| Formula | Symmetry | Case | Theory | Remark | Result |
|---|---|---|---|---|---|
| Fe₅CoNi₄ | P4/mmm, #123 | Li-on-Ni substitution (site 2 of 2), Li doping level: 12.5% | PBEsol | - | mean density of states in a window of roughly ±0.4 eV centred on EF 1.008 states/eV per atom; spin polarization near EF -25.20 %; total spin moment ms of the cell 32.32 Bohr magnetons; largest local magnetic moment (spin contribution) 2.581 Bohr magnetons |
| Ba₈CuGa₂ | C2/m, #12 | (110) facet, 10.8 Å thin film | LDA | doubtful: it includes the strain energy of another functional's geometry | specific surface energy 0.8 J/m2 |